A vacancy–oxygen defect pair (V_Si–O_C) in beta-SiC (3C polytype, charge -1, spin 1/2, about Cs symmetry, nucleus: Si with 4 C at 1.88 to 1.89 Å, 4.63 Å from the atom with the most spin, mean of 2 alike) was studied in HSE06 (remark: the isotropic part lacks core polarization), where its isotropic hyperfine constant a(²⁹Si) equals -5.35 MHz and its ²⁹Si anisotropic HFCC A_aniso (A∥ = A_iso + 2A_aniso) equals -1.10 MHz.
Within PBEsol on HSE06 geometries, a scandium interstitial (Sc_i) in Si (charge 0, spin 3/2, about Td symmetry, nucleus: Si with 4 Si at 2.35 Å, 9.73 Å from the atom with the most spin, mean of 12 alike) (remark: the ground state is unsure; sensitive to the k-mesh; the isotropic part lacks core polarization) is found to have an isotropic hyperfine constant a(²⁹Si) of -3.94 MHz and a ²⁹Si anisotropic HFCC A_aniso (A∥ = A_iso + 2A_aniso) of -0.03 MHz.